Computed values

We ran PBE+U on alpha-CrO(OH) (No. 160) (remark: the magnetic order is undecided) and found that its maximum local magnetic moment is 2.49 Bohr magnetons, its spontaneous magnetization is 0.97 T and its magnetic energy difference ΔE = E_other − E_FM (lowest-energy other order) is 0.0 meV per magnetic atom.
When CuNiO2 (No. 63) is calculated with r²SCAN, the maximum local magnetic moment is 1.55 Bohr magnetons and the spontaneous magnetization is 0.00 T.
We ran r2SCAN+U on ZnMnTi2O6 (No. 146) and found that its maximum local magnetic moment is 4.15 Bohr magnetons, its spontaneous magnetization is 0.00 T and its magnetic energy difference ΔE = E_other − E_FM (lowest-energy other order) is -2 meV per magnetic atom.
When Gd2BeO4 (No. 62) is calculated with r²SCAN, the maximum local magnetic moment is 6.84 Bohr magnetons, the spontaneous magnetization is 0.00 T and the magnetic energy difference ΔE = E_other − E_FM (lowest-energy other order) is -2 meV per magnetic atom.
When Na2CrO3 (No. 36) is calculated with r²SCAN (remark: the magnetic order is undecided), the maximum local magnetic moment is 1.50 Bohr magnetons, the spontaneous magnetization is 0.29 T and the magnetic energy difference ΔE = E_other − E_FM (lowest-energy other order) is 0.0 meV per magnetic atom.
We ran r²SCAN on Sr3Mn2P2F4 (No. 139) and found that its maximum local magnetic moment is 3.75 Bohr magnetons, its spontaneous magnetization is 0.00 T and its magnetic energy difference ΔE = E_other − E_FM (lowest-energy other order) is -565 meV per magnetic atom.
We ran r2SCAN+U on CrTi3O6 (No. 1) and found that its maximum local magnetic moment is 2.41 Bohr magnetons, its spontaneous magnetization is 0.00 T and its magnetic energy difference ΔE = E_other − E_FM (lowest-energy other order) is -22 meV per magnetic atom.
We ran r²SCAN on Ag2CoF5 (No. 15) and found that its maximum local magnetic moment is 2.99 Bohr magnetons, its spontaneous magnetization is 0.00 T and its magnetic energy difference ΔE = E_other − E_FM (lowest-energy other order) is -53 meV per magnetic atom.